We ran optB88-vdW//rev-vdW-DF2 on the reaction Mo(PF3)6* → Mo(PF3)5* + PF3* on Mo/Si-terminated tetragonal MoSi2(110) (remark: the same calculation in rev-vdW-DF2 missed its lab check; only an estimate, as no saddle converged) and found that its Ea from the adsorbed reactant is 1.15 eV and its ETS relative to the gas-phase reactant is 0.36 eV. We ran r2SCAN+rVV10//rev-vdW-DF2 on the reaction Ir(CH2CHCH2)3* → Ir(CH2CHCH2)2(CH2CCH2)* + H* on Ir(111) precovered with 5.6 NH per nm² (1.61 nm² cell) (remark: the same calculation in rev-vdW-DF2 missed its lab check on clean surfaces' barriers; the layer has a lower arrangement that the search missed; the search may have missed a lower arrangement of the layer) and found that its Ea from the adsorbed reactant is 0.79 eV. We ran r2SCAN+rVV10//rev-vdW-DF2 on the bond-breaking step CH₃CH₂OH* → CH₂CH₂OH* + H* on oxygen-precovered molybdenum (110), 10.7 O nm⁻² (simulation cell of 1.12 nm² in the surface plane) (remark: the same calculation in rev-vdW-DF2 missed its lab check on clean surfaces' barriers; the layer has a lower arrangement that the search missed; the layer rearranges into a higher form than its reference, and a lower one may exist) and found that its Ea from the adsorbed reactant is 1.05 eV and its ETS(covered) − ETS(clean), both relative to the gas phase is 0.15 eV. When the dissociation of adsorbed N₂H₄ into adsorbed NH₂NH and H on Rh(211) at an EtCp precoverage of 1.7 nm⁻² (simulation cell of 1.78 nm² in the surface plane) is calculated with optB88-vdW//rev-vdW-DF2 (remark: the same calculation in rev-vdW-DF2 missed its lab check on clean surfaces' barriers), the Ea from the adsorbed reactant is 0.71 eV and the reverse activation barrier from the separately adsorbed products is 1.07 eV. When the reaction Ru(C6H6)(chd)* → Ru(C6H6)* + chd* on Ru(0001) precovered with 7.5 CO per nm² (1.59 nm² cell, chd: 1,3-cyclohexadiene) is calculated with rev-vdW-DF2 (remark: this method missed its lab check on clean surfaces' barriers; the barrier may be too high, as the path starts above the reactants' lowest state; the path may rise further; only an estimate, as no saddle converged), the Ea from the adsorbed reactant is 2.24 eV. We ran optB88-vdW//rev-vdW-DF2 on Pt(PF₃)* dissociation to Pt* + PF₃* on the Si-terminated (011) surface of PtSi, axes ordered b < a < c, with a precoverage of 10.1 Si per nm² (simulation cell of 1.58 nm² in the surface plane) (remark: the same calculation in rev-vdW-DF2 missed its lab check on clean surfaces' barriers; the saddle has no imaginary mode on a rigid slab) and found that its Ea from the adsorbed reactant is 1.29 eV. When cleavage of CH₃CCH* into CH₃CC* + H* on a D0₂₃ ZrAl₃(110) slab terminated by Al is calculated with r2SCAN+rVV10//rev-vdW-DF2 (remark: the same calculation in rev-vdW-DF2 missed its lab check), the Ea from the adsorbed reactant is 1.94 eV and the ETS relative to the gas-phase reactant is -0.65 eV. When AlH₃* → AlH₂* + H* on Al/Ru-terminated RuAl(110) is calculated with r2SCAN+rVV10//rev-vdW-DF2 (remark: the same calculation in rev-vdW-DF2 missed its lab check; the slab's lower magnetic state isn't used), the Ea from the adsorbed reactant is 0.04 eV and the ETS relative to the gas-phase reactant is -4.34 eV. We ran RPBE//rev-vdW-DF2 on the reaction SiH3CH3* → CH3* + SiH3* on Ni/Si-terminated NiSi(111) precovered with 1.9 (EtCp) per nm² (simulation cell of 1.54 nm² in the surface plane) (remark: only an estimate, as no saddle converged; the reactant is unbound in this method, so this means little) and found that its Ea from the adsorbed reactant is 1.08 eV. When the reaction Al(CH3)2Cl* → Al(CH3)Cl* + CH3* on Al/Ni-terminated NiAl(110) precovered with 3.0 (EtCp) per nm² (1.64 nm² cell) is calculated with rev-vdW-DF2 (remark: this method missed its lab check on clean surfaces' barriers; it may split as it lands), the Ea from the adsorbed reactant is 1.59 eV. We ran rev-vdW-DF2 on the reaction SiClCH2CHCH2* → SiCH2CHCH2* + Cl* on Co/Si-terminated CoSi2(110) (remark: this method missed its lab check; the surface itself rearranges) and found that its Ea from the adsorbed reactant is 0.70 eV. When the reaction Hf(N(CH3)2)3* → Hf(N(CH3)2)2* + N(CH3)2* on Si-terminated HfSi(210) (axes b < c < a) is calculated with r2SCAN+rVV10//rev-vdW-DF2 (remark: the same calculation in rev-vdW-DF2 missed its lab check; the saddle has no imaginary mode on a rigid slab), the Ea from the adsorbed reactant is 1.57 eV. When the reaction ScCp2Cl* → ScCpCl* + (Cp)* on Al/Sc-terminated Al3Sc(111) precovered with 2.5 (Cp) per nm² (simulation cell of 2.03 nm² in the surface plane) is calculated with optB88-vdW//rev-vdW-DF2 (remark: the same calculation in rev-vdW-DF2 missed its lab check on clean surfaces' barriers; an adsorbed state may be short-lived; the path may rise further; a lower path may have been missed; only an estimate, as no saddle converged; DFT didn't follow the whole path), the Ea from the adsorbed reactant is 1.31 eV.